Simulation summary

Q: What does DFT-r2SCAN give for an O atom (bonded to 2 In and 2 Zn at 1.91 to 2.34 Å) in amorphous phase of InGaZnO$_{4}$ (270 K/ps quench) (melt-quench model no. 5, without defects) (remark: such values missed their lab check; a learned potential made the glass)?
A: The ¹⁷O quadrupolar coupling constant C_Q is 3.73 MHz and the η$_{Q}$ is 0.11.

Task: estimate the DFT-r2SCAN result for S-doped Σ9 (221)[1$\bar{1}$0] symmetric tilt grain boundary in bcc Mo (solute coverage of one atom per 0.89 nm²) (remark: not checked against measurements).
Answer: segregation energy to the free surface, referenced to a substitutional solute in bulk Mo, most favourable site on either fracture surface (negative favours segregation) -4.53 eV

Task: estimate the transition-state theory on HSE06-D3(BJ)//r2SCAN+rVV10 result for the reaction O-H* + Ru(cymene)(chd) → O-Ru(cymene)(chd·H)* (Ru(cymene)(chd) = (1,3-cyclohexadiene)(p-cymene)ruthenium) at a full inhibitor layer of acetic acid (bound by AcOH + OH* → C2H3O2* + H2O; 3.4 per nm²) on a-SiO$_{2}$ with a surface OH coverage of 4.1 per nm² (surface cell area 1.45 nm², p = 10 Pa) (remark: not checked against measurements; no saddle was found; one patch of a glass that a learned potential made; the products lie above the transition state; the slab has a lower form; with estimated vibrations).
Answer: log10 of the forward rate per site in s⁻¹ at 250 °C, ignoring the reverse reaction -16.9

Task: estimate the r2SCAN + dilute-defect thermodynamics result for antisite zirconium on the aluminum sublattice in hexagonal Zr$_{4}$Al$_{3}$ (space group P6/mmm) (remark: not checked against measurements).
Answer: low-temperature effective formation energy at exact stoichiometry 1.56 eV

Q: What does r2SCAN on r2SCAN+rVV10 geometries give for 2H-WS2 (P63/mmc) with P on 1.56% of the S sites (5.7×10²⁰ cm⁻³) (bulk layered crystal, periodic array of neutral dopants, at the undoped r2SCAN+rVV10 lattice, no spin-orbit coupling) (remark: not checked against measurements)?
A: The ratio of free-hole concentration to dopant concentration is 1.

Q: What does DFT-r2SCAN give for Ge (Fd-3m) with Si on 1.85% of the Ge sites (8.1×10²⁰ cm⁻³) (periodic array of neutral dopants, at the undoped r2SCAN lattice, site symmetry -43m) (remark: not checked against measurements)?
A: The mean nearest-neighbour distance of silicon is 2.422 Å, the Si off-centering distance is 0.00 Å and the mean undoped-host bond length at the substitution site is 2.458 Å.

Task: estimate the rev-vdW-DF2 result for gaseous CuC11H23N2O, the monomer of Cu2(C11H23N2O)2 (C11H23N2O has SMILES CC(C)N=C([N-]C(C)C)OC(C)(C)C) (from the crystal with space group Pbca, 4 formula units per primitive cell).
Answer: dipole moment 1.20 D and harmonic frequency of the softest vibrational mode 22 cm⁻¹

Task: estimate the RPBE//rev-vdW-DF2 result for the reaction 3/4 RhSi(s) + SiHCl3(g) → 1/4 Rh3Si4(s) + 3/4 SiCl4(g) + 1/2 H2(g) (remark: not checked against measurements).
Answer: ΔE$_{elec}$ of reaction 0.06 eV, reaction free energy at 200 °C with each gas at 1 bar -0.01 eV, reaction free energy at 300 °C with each gas at 1 bar -0.02 eV and reaction free energy at 400 °C with each gas at 1 bar -0.03 eV